At the PBE+U level, F6LuNi (P42/mcm) shows a net magnetization of 0.4 μB per atom.
According to DFT (PBE), TeTi (Fm-3m) (remark: not the ground state) has a net magnetization of 0.7 μB per atom.
According to DFT (r2SCAN), As2LiNiO7 (P21) has a net magnetization of 0.1 μB per atom.
At the PBE+U level, CrFeO6Y2 (P21/c) shows a net magnetization of 0.2 μB per atom.